First-principles data

WHg<sub>3</sub>N<sub>4</sub> (No. 121), -1% axial strain in the [001] direction / DFT (r2SCAN) (remark: doubtful: a label or description may not fit the structure that was computed) / longest distance from N to its first shell of neighbours 1.881 Å